Calculated properties

crystal	symmetry	system	functional	remark	result
GeIrTi	Pnma	-	LDA (VWN)	-	D(E) averaged from about 0.4 eV below to about 0.4 eV above EF 0.692 states/eV per atom
N3PZn2	Cmc21	uniaxial [100] strain of +2.4%, laterally clamped	DD-r2SCANH	-	calculated smallest direct gap 5.320 eV
Pb5S2SeTe2	I4mm	+0.8% (110) biaxial strain	BLYP	-	calculated electronic band gap 0.7 eV
wolframite-type GaO4Ta	P2/c	-2% (010) biaxial strain	LAK	-	calculated smallest direct gap 4.628 eV
As4BiIn8P2Sb	I-42m	-	PET-OMat-S (machine-learned potential)	-	ΔEf -0.2 eV atom⁻¹
C2H4O2SSe	Pc	pressure: 6 GPa	DFT (LDA)	-	calculated smallest direct gap 2.779 eV
BiLaNa2S4	P2/m	-	DFT (r2SCAN)	-	ΔEf -1.5 eV atom⁻¹
Sr2FeO3H	Immm	-	DFT (PBEsol)	doubtful	arithmetic mean of the Voigt and Reuss shear moduli 68.39 GPa; modulus of elasticity (Hill average) 171.5 GPa; Hill-averaged Poisson ratio 0.254; vL (polycrystal) 6.120 km s⁻¹; shear sound speed (polycrystalline) 3.515 km s⁻¹; elastic Debye temperature θD 507.7 K